{"compound": "amorphous SiO2 with 4.1×10¹⁴ F atoms/cm²", "system": "etch step (*O)2SiF2 + Cl2(g) → (*O)SiClF2 + *OCl (Cl2 breaking the Si-O back bond), initial first coordination shell of one Si: F at 1.56, 1.58 Å and O at 1.60, 1.61 Å, in-plane cell area 1.45 nm²", "method": "r²SCAN+rVV10", "remark": "one patch of a glass that a learned potential made; one site of one small amorphous model; the surface is metastable, as it has a lower form", "new Si–Cl bond length in the product [Å]": 2.00, "new O–Cl bond length in the product [Å]": 1.68}